monoclinic NaPO3 (#4) / a learned potential, which relaxed it where DFT didn't / MLIP-relaxed volume: 13.36 Å^3/atom / formation energy from geometry optimization with a machine learning interatomic potential alone: -2.497 eV atom⁻¹ / energy relative to competing phases after MLIP-only relaxation: 35 meV/atom
tetragonal TiRuOsGe (#129) / r2SCAN meta-GGA / bulk modulus K: 263 GPa
orthorhombic MgPtAl (#70), NSP calculation / DFT (PBE) / crystal density: 7.70 g cm⁻³ / atomisation energy per atom: 4.24 eV atom⁻¹ / DOS(E_F): 0.37 per eV per atom
orthorhombic RbCu2FeS3 (#25) / r²SCAN+rVV10 / crystal density: 4.48 g cm⁻³ / energy relative to the most stable decomposition products: 43 meV/atom / atomisation energy per atom: 3.98 eV atom⁻¹ / DOS(E_F): 0.14 per eV per atom